DFT results

[HSE06] Sc3CrN (#221) (remark: not the ground state): density of states N(E) averaged over approximately E_F ± 0.2 eV = 0.263 states/eV per atom, spin polarization ratio near the Fermi energy = -30.07 %, polycrystalline shear modulus in the Voigt-Reuss-Hill approximation = 73.48 GPa, VRH-averaged elastic modulus E = 179.0 GPa, elastic stiffness c11 = 189.4 GPa, elastic stiffness c12 = 63.94 GPa
[PET-MAD-S 1.6 (machine-learned potential)] Mg2LaTaO6 (#148), uniaxial [11-20] strain of +2%: energy relative to the unstrained structure = 3.458 meV atom⁻¹, σ (uniaxial, tension positive) = 4.334 GPa
[r2SCAN+rVV10] BaSr2Ca3O6 (C2): hole conductivity effective mass (directional harmonic mean) = 2.257 m_0
[PBEsol] FePd2Se2 (Ibam): cell volume per atom = 15 Å^3/atom